At the DD-r2SCANH with spin-orbit coupling level, Zn2SnS4 (#121) shows a calculated band gap of 3.3 eV.